According to r2SCAN, Ag2Au7Ge2 in Immm, orthorhombic has an absorption cross section per unit volume of a small sphere in water from 400 to 700 nm of 20 μm²/μm³ and an absorption cross section per unit volume of a small sphere in water from 700 to 1350 nm of 3.0 μm²/μm³.